Computed values

Al₂C₂La₃Y₃ (space group Fmmm) | PBEsol | elastic Debye temperature: 341.9 K
AlF₆Pd (space group C2/m) | HSE06 | calculated band gap: 0.0 eV
In₂SSe₅Y₂ (space group Cm), uniaxial strain ε = -3% along [001] | rVV10 (remark: without LO-TO splitting) | highest zone-center phonon: 269 cm-1
Ti2Si3C5 (space group R3m) | HSE06 | calculated band gap: 1.7 eV
Al₃Co₂Cu₃NiZn₃ (space group Cmm2) | PBEsol+DMFT | largest lasting moment of a d shell in the paramagnet: 0.353 μB | largest instantaneous moment of a d shell: 1.332 μB | mass enhancement of the quasiparticles: 1.477
Cu₂PtRh (space group Cmmm), fixed PtAgCu₂ cell | HISS | density of states within about 0.2 eV of the Fermi level: 0.380 states/eV per atom | spin polarisation near the Fermi level: -50.79 % | largest spin moment on one atom: 1.386 μB
CsIrO₂ (space group R3̄m) | RPA@r2SCAN | formation energy: -1.0 eV/atom
AgAu₄Zr (space group F4̄3m), fixed ZrAgCu₄ cell | r2SCAN | mean distance to the nearest neighbour: 2.592 Å | mean distance from the Au site to its 6 nearest neighbours: 2.452 Å
CoGe2Al6 (space group P-62m) | SCAN | formation energy: -0.2 eV/atom
BaNi₂P₂ (space group I4/mmm) | vdW-DF3-opt1 | volume: 18 Å³/atom
CdMg₂Pt₃Zn₂ (space group Immm) | r2SCAN+rVV10 | volume: 15 Å³/atom
AlFO₄SiSr (space group C2/c) | PBEsol (remark: doubtful) | hole mass (harmonic mean over directions): 1.984 m_e
As₂GeTe₄ (space group R3̄m), uniaxial strain ε = -1.2% along [11̄00] | LDA | energy relative to the unstrained cell: 0.952 meV/atom | uniaxial stress, positive in tension: -0.960 GPa
In₂LuZr₃ (space group P3̄m1) | HSEsol | elastic constant C33: 172.5 GPa | elastic constant C44: 51.95 GPa | Poisson's ratio (Hill average): 0.270 | longitudinal speed of sound in a polycrystal: 4.472 km/s | transverse speed of sound in a polycrystal: 2.511 km/s | elastic Debye temperature: 294.4 K
Ti3AlC (space group Pm-3m) | PBEsol | lowest optical phonon at the zone centre (negative if imaginary): 227.3 cm⁻¹
Ni2GeO4 (space group Fd-3m), +1% biaxial strain in the (001) plane | PET-OMat-S (machine-learned potential) | lowest optical phonon at the zone centre (negative if imaginary): 144.3 cm⁻¹
ZnYAl4 (space group Immm) | HSE06 | density of states within about 0.2 eV of the Fermi level: 0.272 states/eV per atom
Ag2NiO2 (space group R-3m) | PBEsol | magnetic moment: 0.1 μB/atom
In₂Na₂OSe₃ (space group C2) | r2SCAN | lowest optical phonon at the zone centre (negative if imaginary): 61.38 cm⁻¹ | mean electronic relative permittivity: 4.786 | long-wavelength refractive index (mean over directions): 2.188
Cd₄MgS₅ (space group I4̄) | PET-OMAD-S+D3(BJ) (machine-learned potential) | volume: 24 Å³/atom
AuCa₄Cu₃Ga₂ (space group Cm) | MS0 | density of states within about 0.2 eV of the Fermi level: 0.503 states/eV per atom
BaCu₂Si₂Sr (space group P3̄m1) | HSE06 | formation energy: -0.3 eV/atom
AsGaIn₃P₃ (space group Amm2), (001)-plane biaxial strain: +2% | PBEsol | lowest optical phonon at the zone centre (negative if imaginary): 50.71 cm⁻¹
InTa₃ (space group P4/mmm), (100)-plane biaxial strain: -1.2% | HSE06 | calculated band gap: 0.0 eV
AcAg₂BS₄ (space group I222) | TPSS (remark: doubtful: it includes the strain energy of another functional's geometry) | formation energy: -0.9 eV/atom
I₃Rb₂Tl (space group Immm) | LDA | calculated band gap: 3.1 eV
Ga4NPSbAs (space group I-4) | PET-OMat-S (machine-learned potential) | elastic constant C44: 63.20 GPa | Poisson's ratio (Hill average): 0.238 | Vickers hardness (empirical estimate): 7.167 GPa | longitudinal speed of sound in a polycrystal: 5.116 km/s | transverse speed of sound in a polycrystal: 2.999 km/s | elastic Debye temperature: 361.8 K
AlAs₅In₄ (space group Imm2) | SG4 | volume: 27 Å³/atom
Ru₃Si₄W (space group R3), [112̄0], [11̄00] shear strain component = +2.25% | r2SCAN | lowest optical phonon at the zone centre (negative if imaginary): 137.3 cm⁻¹
C₂SeTeZr₄ (space group P6̄m2) | PBEsol | resistivity at 300 K: 17 μΩ cm
CaCuGe₂Mn (space group I4̄m2) | PET-OMat-S (machine-learned potential) | lowest optical phonon at the zone centre (negative if imaginary): 87.52 cm⁻¹
Mg₂Sc₂Zr (space group I4/mmm) | HSE06 | volume: 24 Å³/atom